We ran one-shot HSE06 on r2SCAN+rVV10 orbitals and geometries on a freestanding SnO₂ thin film with (110) surfaces and 4 cation layers derived from the orthorhombic α-PbO₂-type structure (Pbcn) (indexing cell 4.7 Å × 5.7 Å × 5.2 Å, HF uptake of 2 per 39 Å² per side) (remark: not checked against measurements; sensitive to the arrangement of H; the k-mesh can miss a band edge) and found that its ionization energy averaged over both surfaces is 9.84 eV, its E_vac − E_CBM averaged over both faces is 6.21 eV and its theoretical electronic band gap (counting any surface states) is 3.63 eV.
We ran PBEsol on HSE06 geometries on Pd on Ge's site in rutile GeO2 (space group P42/mnm) (charge -1, spin 1/2, about C2h symmetry, nucleus: Ge with 6 O at 1.80 to 1.92 Å, 3.47 Å from the atom with the most spin, mean of 4 alike) (remark: the isotropic part lacks core polarization) and found that its isotropic ⁷³Ge hyperfine constant is -14.4 MHz and its anisotropic ⁷³Ge hyperfine coupling constant b (A∥ = a + 2b) is -0.44 MHz.